Simulation summary

| formula | space group | system | method | remark | result | expt. |
|---|---|---|---|---|---|---|
| Ga5Au3La2 | Ibam, no. 72 | - | r2SCAN meta-GGA | - | worst-axis resistivity scaling figure of merit ρ_0 × λ 22.6 ×10⁻¹⁶ Ω m² | - |
| Rh4MnSc3 | P4/mmm, no. 123 | - | r2SCAN meta-GGA | - | Mn local moment 4.07 Bohr magnetons | - |
| InPd2Ca5 | I4/mcm, no. 140 | - | r2SCAN meta-GGA | - | absorption cross section per unit volume of a small sphere in water from 400 to 700 nm 36 μm²/μm³; absorption cross section per unit volume of a small sphere in water from 700 to 1350 nm 5.1 μm²/μm³ | - |
| UCu2NaCl8 | P-1, no. 2 | - | r2SCAN+U shifted to the HSE06 gap | - | n_∞ 2.00; high-frequency dielectric constant 4.00; index of refraction at 589 nm 1.84; Δn (long-wavelength limit) 0.449; birefringence at 589 nm 0.368; absorption threshold for vertical transitions at α = 1 μm⁻¹ 1.02 eV | - |
| CaCm2S4 | I-42d | - | r2SCAN meta-GGA | - | E(VB) − E(VB−1) in the spin channel of the valence-band maximum 0.17 eV | - |
| Cu2ReCl6 | R-3 | - | r2SCAN+rVV10 | - | magnitude of the spin contribution to the rhenium magnetic moment in the presence of SOC 1.66 Bohr magnetons | - |
| YScRhIr | F-43m | - | r2SCAN meta-GGA | - | compression modulus 144 GPa | - |
| KRbAsCl6 | P312, no. 149 | - | r2SCAN+rVV10 | - | Rb 4p orbital occupancy per atom 6.0; occupied Rb 4p band centre relative to the VBM -9.54 eV; K 3p orbital occupancy per atom 6.0; occupied K 3p band centre relative to the VBM -11.99 eV; As 4s orbital occupancy per atom 1.7; occupied As 4s band centre relative to the VBM -10.70 eV | - |
| MgPbNaCl6 | P-31c, no. 163 | - | r2SCAN+rVV10 shifted to the HSE06 gap | - | calculated E_onset − E_g 1.35 eV; absorption threshold for vertical transitions at α = 10 μm⁻¹ 2.53 eV; direct optical absorption coefficient α at λ = 589 nm 1.5 per μm; ideal PCE at 0.5 μm absorber thickness (direct transitions only) 5.3 % | - |
| Zn6V | Fm-3m, no. 225 | - | r2SCAN meta-GGA | - | position of the reflectivity dip 530 nm; reflectance at the local minimum of the reflection spectrum 41 % | - |
| BiGa2Zn2 | I4/mmm, no. 139 | - | r2SCAN meta-GGA | - | spectral width of the hyperbolic regime 0.00 eV; avg. Im ε_inter for λ from 800 to 2500 nm 76 | - |
| AlGaIr2Ca2 | Ibam, no. 72 | - | r2SCAN meta-GGA | metallic, and in good metals electrons carry most of the heat | B/G 2.56; speed of longitudinal sound waves 3.98 km/s; transverse sound velocity 2.02 km/s; average sound velocity 2.26 km/s; Debye temperature T_D 247 K; minimum lattice thermal conductivity 0.60 W m⁻¹ K⁻¹ | - |
| CoMn3Ti2 | R-3m, no. 166 | - | r2SCAN meta-GGA | - | imaginary dielectric function ε_2 (interband only) at 0.5 eV 73; imaginary dielectric function ε_2 (interband only) at 0.75 eV 61; imaginary dielectric function ε_2 (interband only) at 1 eV 38; imaginary dielectric function ε_2 (interband only) at 1.25 eV 27; imaginary dielectric function ε_2 (interband only) at 1.5 eV 25; imaginary dielectric function ε_2 (interband only) at 2 eV 24 | - |
| Sn3Mg4Ba2Ge | P-4m2, no. 115 | - | r2SCAN meta-GGA | - | imaginary dielectric function ε_2 (interband only) at 0.5 eV 20; imaginary dielectric function ε_2 (interband only) at 0.75 eV 9.8; imaginary dielectric function ε_2 (interband only) at 1 eV 6.4; imaginary dielectric function ε_2 (interband only) at 1.25 eV 5.7; imaginary dielectric function ε_2 (interband only) at 1.5 eV 8.9; imaginary dielectric function ε_2 (interband only) at 2 eV 12 | - |
| Ti10Ge3Sb3 | P-62m, no. 189 | 121Sb nuclear gamma resonance (NGR) spectrum | r2SCAN meta-GGA | - | Sb Mössbauer isomer shift with respect to InSb 2.17 mm/s; quadrupole coupling eQV_zz at the Sb site 5.20 mm/s; EFG tensor eigenvalue V_zz for Sb -11.9 ×10²¹ V/m²; η of the EFG at Sb 0.84 | - |
| Al5PdNiLa | Imm2, no. 44 | - | r2SCAN meta-GGA | - | imaginary dielectric function ε_2 (interband only) at 3 eV 15; imaginary dielectric function ε_2 (interband only) at 5 eV 8.7 | - |
| sodium lanthanum double sulfate | P-1, no. 2 | - | r2SCAN meta-GGA | - | hole effective mass along the b axis 2.6 m_e; effective mass of holes in a direction inclined at 11° to [101] 11 m_e | - |
| K2Ge4O7 | P-3m1, no. 164 | - | r2SCAN meta-GGA | - | electron effective mass in the ab plane 0.72 m_e; electron mass parallel to the c-axis 1.0 m_e | - |
| Ta4CuSe8 | P6_3/mmc, no. 194 | - | r2SCAN meta-GGA | - | imaginary dielectric function ε_2 (interband only) at 0.5 eV 29; imaginary dielectric function ε_2 (interband only) at 0.75 eV 13; imaginary dielectric function ε_2 (interband only) at 1 eV 7.7; imaginary dielectric function ε_2 (interband only) at 1.25 eV 4.2; imaginary dielectric function ε_2 (interband only) at 1.5 eV 2.6; imaginary dielectric function ε_2 (interband only) at 2 eV 3.6 | - |
| Sr3B2S6 | C2/m, no. 12 | - | r2SCAN meta-GGA | - | B 2p orbital occupancy per atom 2.3; S 3p orbital occupancy per atom 4.9; occupied S 3p band centre relative to the VBM -2.37 eV | - |
| Ga3Zn4CuBa2 | P-4m2, no. 115 | - | r2SCAN meta-GGA | - | avg. Bader charge (Ba) 1.22 e; avg. Bader charge (Cu) -0.30 e; avg. Bader charge (Zn) -0.21 e; avg. Bader charge (Ga) -0.43 e | - |
| C6H14ClNO3Zn | P-1, no. 2 | - | r2SCAN + SOC | - | valence-band spin splitting Δ_v 0.00 meV; linear-in-k valence-band spin-splitting parameter 0.00 eV Å; spin splitting Δ_CB 0.00 meV; conduction band spin splitting parameter α_c 0.00 eV Å | - |
| Al8Cr4Er | I4/mmm, no. 139 | - | r2SCAN meta-GGA | - | free-carrier plasma frequency 2.16 eV; √⟨v_F²⟩ 3.22 ×10⁵ m/s; product of resistivity and mean free path 36.1 ×10⁻¹⁶ Ω m²; lowest free-carrier plasma energy 1.56 eV; Drude plasma energy (maximum over directions) 2.40 eV; ρ_0λ along the best axis 29.8 ×10⁻¹⁶ Ω m² | - |
| ZnPt5Mg2B2 | P4/mbm, no. 127 | - | r2SCAN meta-GGA | - | worst-axis resistivity scaling figure of merit ρ_0 × λ 23.6 ×10⁻¹⁶ Ω m² | - |
| monoclinic potassium chlorostannate | - | - | r2SCAN+rVV10 | - | ΔE_f -1.8 eV atom⁻¹ | K2SnCl6 (cubic, Fm-3m): formation enthalpy = -1482 kJ/mol |
| Ni4Ce3Si4 | Immm, no. 71 | - | r2SCAN meta-GGA | - | worst-axis resistivity scaling figure of merit ρ_0 × λ 40.7 ×10⁻¹⁶ Ω m² | - |
| rubidium iron tetrafluoride | Pmmn, no. 59 | - | r2SCAN+U | - | maximum spin moment within an atomic sphere 4.02 Bohr magnetons; E(best non-AM order) − E(best AM order) -0.5 meV per magnetic atom | - |
| SnGa2La | P4/mmm, no. 123 | - | r2SCAN meta-GGA | - | imaginary dielectric function ε_2 (interband only) at 3 eV 10; imaginary dielectric function ε_2 (interband only) at 5 eV 7.0 | - |
| Ga3AuHf2 | Cm, no. 8 | - | r2SCAN meta-GGA | - | unscreened Drude plasma energy 3.57 eV; smallest principal Drude plasma energy ħω_p 3.24 eV; energy of the lowest-lying plasmon 15.03 eV; solar absorptivity of the opaque material 45 %; VLT (10 nm film) 22 %; spectral width of the hyperbolic regime 0.00 eV | - |
| RhPTe | P21/c | - | r2SCAN meta-GGA | - | EFG tensor eigenvalue V_zz for Rh 2.94 ×10²¹ V/m²; η of the EFG at Rh 0.66; EFG tensor eigenvalue V_zz for P 8.46 ×10²¹ V/m²; η of the EFG at P 0.09; EFG tensor eigenvalue V_zz for Te 23.1 ×10²¹ V/m²; η of the EFG at Te 0.80 | - |
| ScMg3Zr3 | P63/m | - | r2SCAN meta-GGA | - | L* value 81; CIE a* 1; CIELAB b* (+ yellow, − blue) -1; CIELAB chroma 2 | - |
| Li2NdReN4 | Pmn21 | - | r2SCAN meta-GGA | - | hole effective mass along the b axis 0.75 m_e; hole effective mass along [100] 0.82 m_e; hole effective mass along [001] 6.1 m_e | - |